When tetragonal (P42/nmc) ZrO2 with Al on 12.5% of the cation sites and compensating vacancies on 3.12% of the O sites (clamped to the polar phase's (001) plane at +2% biaxial strain, in its own lowest orientation, one quasi-random Zr28Al4O62 cell) is calculated with r²SCAN+rVV10 (remark: the tetragonal cell is distorted, and is tetragonal only on average), the effective coordination number of aluminum is 4.2, the d_mean(Al), bond length is 1.821 Å, the effective coordination number of zirconium is 6.2, the d_mean(Zr), bond length is 2.144 Å, the effective coordination number of oxygen is 2.9 and the d_mean(O), bond length is 2.089 Å.